Calculated properties

transition-state theory on r2SCAN+rVV10 gives the reaction C11H19O2* + H2 → Hthd + H* at a full inhibitor layer of 2,2,6,6-tetramethyl-3,5-heptanedione (enol) (bound by Hthd + OH* → C11H19O2* + H2O; 1.4 per nm²) on amorphous SiO2 with 4.1 OH/nm² (supercell area 1.45 nm², p_gas = 10 Pa) (remark: this method missed its lab check on layers' densities and losses; one patch of a glass that a learned potential made; the reference surface relaxed to a lower form; the slab has a lower form) a log10 of the rate constant of desorption of the gaseous product in s⁻¹ (250 °C) of 10.3 and a log10 of the reaction probability per collision (250 °C) of -21.6.
rev-vdW-DF2 gives Pt(CH3)3(ads) on PtSi(011) (b < a < c setting) with outermost Si layer (remark: this method missed its lab check; some starts fell apart, so it may be short-lived) a formation energy (against Pt(s), CH4(g) and H2(g)) of 1.76 eV.
r²SCAN gives a free-standing (110) slab, 2.28 nm thick, of Cu [Fm-3m] (18 ML, T = 300 K, I ∥ [001]) (remark: not checked against measurements) a ballistic conductance per width (Fermi level shifted by -0.2 eV) of 28.4 G₀/nm, a ballistic conductance per width (Fermi level shifted by -0.1 eV) of 28.4 G₀/nm, a ballistic conductance per width (Fermi level shifted by +0.1 eV) of 28.3 G₀/nm and a ballistic conductance per width (Fermi level shifted by +0.2 eV) of 28.3 G₀/nm.
ωB97M-V//PBE0-D3(BJ) gives the gas-phase reaction [Zn(OEt)2]2 → 2 Zn(OEt)2 (remark: not checked against measurements) a dissociation enthalpy at 298 K of 172.0 kJ/mol, a Gibbs energy of reaction at 298 K and 1 bar of 115 kJ/mol, a Gibbs energy of reaction at 500 K and 1 bar of 74 kJ/mol and a Gibbs energy of reaction at 700 K and 1 bar of 35 kJ/mol.
r2SCAN+rVV10 gives Hf-substituted perovskite SrTiO3 (3 Hf on Ti sites per 8 formula units) (single quasirandom supercell with P1 symmetry at zero stress, pseudocubic axes a, b, c from shortest to longest) (remark: not checked against measurements; the cell is polar, so this may be a frozen ferroelectric's response; omits the quantum motion that keeps real SrTiO3 non-polar; includes local shifts around the defects) an ionic polarization from formal charges of 11.1 μC/cm².
PBE0-D3(BJ) gives gaseous [Ag(OtBu)]2 a dipole moment of 1.12 D, a HOMO energy of -6.03 eV, a calculated HOMO-LUMO gap of 3.96 eV, a zero-point energy of 653.5 kJ/mol, a standard entropy at 298 K of 564 J/(mol K) and a harmonic wavenumber of the strongest infrared band of 1214 cm-1.
ωB97M-V//ωB97X-D3(BJ) predicts that the gas-phase dissociative electron attachment e⁻ + Zr(SiH3)(OMe)3 → Zr(SiH3)(OMe)2 + OCH3⁻ (remark: not checked against measurements) has a thermochemical threshold energy at 0 K of 3.64 eV.
RPBE ΔSCF on r2SCAN+rVV10 geometries gives a surface O atom (bonded to 3 Mo, and to Si of the adsorbate; 0.3 Å above the adsorbate-free surface's top heavy atom) beside reacted SiMe3Cl (split into C3H9Si (on O) and Cl (on Mo)) on Mo(110), with half a layer of O in threefold hollows (2×1) (coverage 0.89 per nm²) (remark: its lab check passed, but had no case like this; other products may be lower) a core-level O 1s binding energy (from the Fermi level, calibrated to one measured line) of 531.30 eV.
DLPNO-CCSD(T)/CBS//B3LYP-D4 plus ωB97M-V/SMD solvation predicts that the aqueous cleavage of the Si-Cl bond of Si(OH)3-Cl by F⁻ (3 further explicit waters, etchant at 1 mol/L, associative path) (remark: this method missed its lab check; the change with temperature is unreliable) has a log10 of the Eyring rate per bond in s⁻¹ (80 °C, 1 mol/L of etchant) of 6.8.
r²SCAN gives wurtzite GaN with Be on 12.5% of the cation sites and Si on 12.5% of the cation sites (stress-free, one quasi-random Ga36Be6Si6N48 cell, single domain) (remark: not checked against measurements) a piezoelectric constant e33 of 0.44 C/m², a piezoelectric constant e31 of -0.33 C/m², a piezoelectric constant e15 of -0.22 C/m² and a piezoelectric constant e31,f of a clamped film of -0.44 C/m².
HSE06 gives interstitial B in diamond cubic Si [Fd-3m] (net spin 0 μB at charge +1 and 1 μB at charge 0) (remark: one charge is never the lowest (negative U); from an extrapolated curve; such values missed their lab check) a relaxation energy (charge 0, from the geometry of charge +1) of 0.65 eV and a Huang Rhys factor (charge 0, from the geometry of charge +1) of 31.
HSE06 gives low-density amorphous InGaZnO4 (5.53 g/cm³) with one O atom replaced by N (O site, original bond lengths Ga–O 1.83 Å, Zn–O 1.98 and 2.49 Å, In–O 2.16 Å, E_F at the CBM, referenced to ½N2 and ½O2) (remark: a learned potential made the glass; not checked against measurements, and a related check on crystals missed; a single hole may be bound too weakly; one site in one model) a formation energy (charge 0) of 4.55 eV.
rev-vdW-DF2 predicts that an ordered monolayer of the thiol C11H24OS (R-SH → RS* + H*, R = 11-hydroxyundecyl, H* on a surface anion) on bare anatase TiO2(101) (3.45 molecules per nm², 2 per cell) (remark: protons moved, so the layer isn't quite the equation's product) has a number of gauche bonds in the tails of 0 per cell, a mean number of bonds to the surface of 1 per molecule and a mean bond length from the molecule's S to the surface's Ti of 2.60 Å.
rev-vdW-DF2 predicts that the reaction Co(iPr-amd)* + H* → Co* + HiPr-amd* on Co(0001) (HiPr-amd: N,N'-diisopropylacetamidine, iPr-amd: N,N'-diisopropylacetamidinate) (remark: this method puts whole depositions too far uphill) has a reaction energy (each species adsorbed separately) of 0.46 eV.
transition-state theory on rev-vdW-DF2//r2SCAN+rVV10 predicts that HfI4 adsorbed on a full inhibitor layer of bis(dimethylamino)dimethylsilane (bound by SiMe2(NMe2)2 → SiC6H17N2* + ½ H2; 1.9 per nm²) on bare Ru(0001) surface (supercell area 1.57 nm², p_gas = 10 Pa) (remark: not checked against measurements; it binds more strongly between the inhibitors; with estimated vibrations) has a log10 of the equilibrium fractional coverage by the intact molecule, ignoring reactions (250 °C) of -10.7.
HSE06 gives Zn_C in 4H-SiC (4H phase, h site of the C sublattice, +1 charge state, spin moment 3 μ_B) (remark: its small supercell probably lowers the symmetry; from a small supercell, whose images affect the defect strongly) an on-site force constant of Zn (softest direction) of 15.5 eV/Å², an on-site force constant of Zn (intermediate direction) of 16.0 eV/Å² and an on-site force constant of Zn (stiffest direction) of 16.0 eV/Å².
ωB97M-V/SMD//B3LYP-D4 gives the oxidation of the Ge–Si bond in the SiGe cluster model Ge(SiH3)(OH)2-SiH3 by HO2⁻ in water (3 further explicit waters, etchant at 1 mol/L, a second alternative to the lowest path found, multistep oxidation) (remark: this method missed its lab check; rough, as a constrained structure stands in for a saddle; ωB97M-V's barriers for Ge and SiGe are far above those from measured etch rates) a Gibbs energy barrier at 25 °C (largest rise from the reactants or any minimum reached first) of 25.9 kJ/mol.
r2SCAN+rVV10 in VASP predicts that CF adsorbed on bare α-Al2O3(0001) (coverage 0.73 per nm², intact) (remark: not checked against measurements; at best metastable, as a reacted form is lower in r2SCAN+rVV10) has an adsorption energy (negative if bound) of -1.76 eV.
CCSD(T)//ωB97X-D3(BJ) gives the unimolecular decomposition of WH2F3(g) to WHF3(g) and H(g) (remark: not checked against measurements) a bond dissociation energy at 0 K of 2.14 eV.
a mean-field microkinetic model on r2SCAN+rVV10//rev-vdW-DF2 (worse than guessing on published processes) predicts that IrAl-on-IrAl(110) thermal ALD (Al/Ir-terminated starting surface, Ir(CH2CHCH2)(CO)3 pulse, then Al(CH3)3 pulse, then H2 pulse) (doses: 10 Pa for 2 s then 100 Pa for 10 s then 100 Pa for 10 s, with 5 s purges) (remark: this model missed its lab check; growth from the precursor alone may be false; the model has no sink for the precursor's carbon, so any that stays limits growth) has a lowest temperature of the ALD window (scanned from 50 to 400 °C) of 300 °C.
transition-state theory on optB88-vdW//r2SCAN+rVV10 (no better than guessing on published processes) predicts that the initial uptake of tricarbonyl(trimethylenemethane)ruthenium after the inhibitor pyridine (100 Pa; a layer with a one-molecule gap in each cell wherever it stays) on pair of bare Mo(110) and, as its reference, amorphous SiO2 with 4.1 OH/nm² (10 Pa precursor partial pressure) (remark: r2SCAN+rVV10 missed its lab check on sticking probabilities; first steps on ideal surfaces, not a film's selectivity; one patch of a glass that a learned potential made; the reference surface relaxed to a lower form; the slab has a lower form; this approach missed its lab check on selectivity; uptake on Mo(110) is rough) has a log10 of the uptake rate on Mo(110) over that on SiO2 (150 °C) of -6.9.
r²SCAN gives Zr2Cd [I4/mmm] a lattice constant a of 3.095 Å and a lattice constant c of 13.945 Å.
optB86b-vdW on r2SCAN geometries predicts that dissolved Mo in HfN [Fm-3m] (rich limits set by the pure elements or spontaneous vacancies, ignoring other compounds) (remark: not checked against measurements) has an equilibrium activation energy of diffusion as an interstitial, from its most stable site (Hf-rich) of 9.48 eV and an equilibrium activation energy of diffusion as an interstitial, from its most stable site (N-rich) of 11.14 eV.
r2SCAN+rVV10//ωB97M-V gives the gas-phase reaction Sc(acac)3 → Sc(CH3C(O)CHC(CH2)O)(acac) + Hacac (Hacac: acetylacetone (enol), acac: acetylacetonate) (remark: the same calculation in ωB97M-V missed its lab check on main-group barriers; the saddle lies below the separated products) an activation enthalpy at 298 K (one step) of 165.9 kJ/mol.